DFT results

Calculations on CO/Ti₅Si₃(0001) with mixed Si/Ti termination with rev-vdW-DF2 (remark: the program warned about an electronic state) yield a minimum adsorbate–surface C–Ti distance of 1.92 Å, a minimum adsorbate–surface O–Ti distance of 2.21 Å and a r(C–O) within the adsorbate of 1.29 Å.